Simulation summary

Calculations on BaTe2O6 (space group Cmcm) with r²SCAN yield an energy separation ΔE to the next valence band of 0.03 eV.

Calculations on CsInSiO4 (space group Imm2) with r²SCAN yield an energy separation ΔE to the next valence band of 0.05 eV.

With r2SCAN+rVV10, we obtain for KNa3Au2Sb2 (space group Pm) an energy separation ΔE to the next valence band of 0.15 eV.

Calculations on Rb4PrAc3O8 (space group R-3m) with r²SCAN yield an energy separation ΔE to the next valence band of 0.00 eV.

Calculations on KHoP4O12 (space group C2/c) with r²SCAN yield an energy separation ΔE to the next valence band of 0.01 eV.

Calculations on MgGeB2O6 (space group C2/c) with r²SCAN yield an energy separation ΔE to the next valence band of 0.57 eV.

Calculations on V2OF8 (space group P2/c) with r2SCAN+rVV10 yield an energy separation ΔE to the next valence band of 0.00 eV.

With r2SCAN+rVV10, we obtain for PbDyAgCl6 (space group P-31c) an energy separation ΔE to the next valence band of 0.05 eV.

Calculations on Sr4P2O (space group Cmce) with r2SCAN+rVV10 yield an energy separation ΔE to the next valence band of 0.00 eV.

Calculations on cubic lead magnesium tungstate with r²SCAN yield an energy separation ΔE to the next valence band of 0.12 eV.

With r2SCAN+rVV10, we obtain for C8H12ClN3O (space group P-1) an energy separation ΔE to the next valence band of 0.21 eV.

With r2SCAN+rVV10, we obtain for C8H8O6Zn (space group C2/c) an energy separation ΔE to the next valence band of 0.00 eV.

Calculations on Cs3SrCd2F9 (space group P-3m1) with r²SCAN yield an energy separation ΔE to the next valence band of 0.00 eV.

Calculations on barium titanium selenide (space group Cc) with r2SCAN+rVV10 yield an energy separation ΔE to the next valence band of 0.20 eV.

With r²SCAN, we obtain for rubidium metaphosphate (space group P21/c) an energy separation ΔE to the next valence band of 0.00 eV.

With r2SCAN+rVV10, we obtain for CsICl6 (space group C2/c) an energy separation ΔE to the next valence band of 0.08 eV.

Calculations on HfTiRh2Bi2 (space group Pm) with r²SCAN yield an energy separation ΔE to the next valence band of 0.00 eV.

With r2SCAN+rVV10, we obtain for Sr14Sn3As12 (space group R3) an energy separation ΔE to the next valence band of 0.00 eV.

Calculations on praseodymium calcium oxyborate (space group Cm) with r²SCAN yield an energy separation ΔE to the next valence band of 0.18 eV.

With r²SCAN, we obtain for Ag2PbSnF8 (space group P2/m) an energy separation ΔE to the next valence band of 0.22 eV.

Calculations on half-Heusler LuNiSb with r²SCAN yield an energy separation ΔE to the next valence band of 0.00 eV.

Calculations on yttrium(III) oxide (space group P21/m) with r²SCAN yield an energy separation ΔE to the next valence band of 0.29 eV.

Calculations on SrSn2Se3 (space group Immm) with r2SCAN+rVV10 yield an energy separation ΔE to the next valence band of 1.12 eV.

With r2SCAN+rVV10, we obtain for Y2PdTe3 (space group Pnma) an energy separation ΔE to the next valence band of 0.00 eV.

With r2SCAN+rVV10, we obtain for Cs2USb2S6 (space group C2/m) an energy separation ΔE to the next valence band of 0.49 eV.

With r2SCAN+rVV10, we obtain for ZnC2O4·4H2O (space group P3121) an energy separation ΔE to the next valence band of 0.00 eV.

Calculations on Cu2MgSnTe4 (space group I-4) with r2SCAN+rVV10 yield an energy separation ΔE to the next valence band of 0.00 eV.

With r2SCAN+rVV10, we obtain for Ho2SiI2 (space group R-3m) an energy separation ΔE to the next valence band of 0.00 eV.

Calculations on C3H2AgN3O3 (space group P21/c) with r2SCAN+rVV10 yield an energy separation ΔE to the next valence band of 0.00 eV.

Calculations on C3H11AlOSi (space group C2/c) with r2SCAN+rVV10 yield an energy separation ΔE to the next valence band of 0.04 eV.

Calculations on Sr3MoN4 (space group Pbca) with r²SCAN yield an energy separation ΔE to the next valence band of 0.00 eV.

With r²SCAN, we obtain for Hg2SnSiP4 (space group I-4) an energy separation ΔE to the next valence band of 0.05 eV.